Simulation summary

Calculations on Mg2HgS3 (space group No. 43) (temperature: 300) with DFT-HSE06 yield a BTE-calculated κ_latt in the direction of easiest heat flow at room temperature (DFT-HSE06) of 2.49 W/mK, an average lattice thermal conductivity without isotope scattering at room temperature from the Boltzmann transport equation using HSE06 of 2.29 W/mK, a Γ_4ph/Γ_total of heat-carrying modes (300 K, BTE, HSE06) of 19.0 %, a phonon mean-free-path at a normalised accumulated thermal conductivity of 0.5 at room temperature (Peierls–Boltzmann equation, HSE06) of 62.5 nm, a κ_lat (a axis, 300 K, HSE06 BTE) of 1.99 W/mK and a BTE-calculated LTC along the b axis at room temperature using HSE06 of 2.30 W/mK. With r2SCAN+rVV10, we obtain for Bi4Ta2O11 (space group P-1) a volume per atom of 14.3 A^3/atom. Calculations on skutterudite Rh2Ge3Se3 with DFT-r2SCAN yield a lattice thermal conductivity along the most conductive direction at room temperature (BTE, r2SCAN) of 9.62 W/mK. With DFT-r2SCAN, we obtain for the (210) face of La2BeO4 (space group No. 62) an ionization potential of 5.03 eV. Calculations on Mn3FeGe2 (space group No. 38) (double counting: fixed, bands: r2scan, kelvin: 600, wavelength: 5000) with r2SCAN+DMFT at 600 K with a fixed double counting yield an Eg from paramagnetic DMFT optics of 0.0 eV, a reflectance at a wavelength of 5000 nm from dynamical mean-field theory of 81 %, an α(5000 nm) from DMFT of 24.4 per μm, a ratio of DMFT to DFT optical spectral weight up to 0.5 eV of 52 %, a DMFT solar absorptance of a flat surface of 44.7 % and a light transmittance τv (metal film, thickness 10 nm, DMFT) of 27 %. Calculations on beta-KrF2 with DFT-HSE06 yield a calculated energy band gap of 4.85 eV. With at 0 K, r2SCAN, we obtain for Nb2Te4O13 (space group Pc) a maximum clamped Pockels coefficient r^S of 19.14 pm/V, a largest clamped electro-optic figure of merit n³r/ε with ε along the field of 12.20 pm/V and a maximum clamped electro-optic figure of merit n³r of 197.8 pm/V. With r2SCAN+rVV10, we obtain for MgIr2 (space group P63/mmc) a degree of current spin polarization (negative when minority-spin dominated) of 0.00 %, an rms electron velocity at the Fermi level of 4.04 10⁵ m/s, a lowest plasma frequency ωp along any direction of 4.16 eV, a ρλ of 11.3 10⁻¹⁶ Ω m², a best-axis ρλ product of 11.2 10⁻¹⁶ Ω m² and a ρλ along the worst axis of 11.5 10⁻¹⁶ Ω m². With r2SCAN, harmonic, we obtain for Cu2CdGeTeSe3 (space group No. 8) a maximum phonon frequency (r2SCAN) of 263 cm-1, a lowest cell-doubling phonon frequency (r2SCAN, negative if imaginary) of 40 cm-1, a first phonon band gap edge ratio from r2SCAN (upper/lower, 1 when there is no gap) of 1.2, a r2SCAN rms vibrational amplitude of Cu per Cartesian direction at 0 K of 0.0544 angstrom, an average vibrational frequency of Cu (r2SCAN) of 117 cm-1 and a mean force constant of Cu (r2SCAN) of 61 N/m. Calculations on SrGaGe (space group P63/mmc) with r2SCAN+rVV10 yield an a-axis plasma frequency of 2.42 eV, an ωp (E ∥ b) of 2.42 eV, an intraband plasma frequency for c-axis polarisation of 3.46 eV and a ħω_p (largest principal component) of 3.46 eV. With DFT-HSE06, we obtain for Mg3MoN4 (space group No. 31) an n-type Fermi surface complexity factor Nv*K* from HSE06 of 1.9, a HSE06 electron effective mass along the lightest direction of 2.33 m0, a largest principal electron effective mass (HSE06) of 11.08 m0, a smallest HSE06 direct gap between the first and second conduction bands near the band edge of 0.01 eV, an assured HSE06 conduction-band complexity factor of 1.1 and an assured DOS mass md* for electrons from HSE06 of 2.97 m0. With DFT-r2SCAN, we obtain for ordered ZrSn0.5Si1.5 (space group No. 20) a density ρ of 5.87 g/cm³, a ΔE vs. competing phases of 223 meV per atom, a cohesive energy of 5.21 eV per atom and a DOS at EF of 0.32 per eV per atom.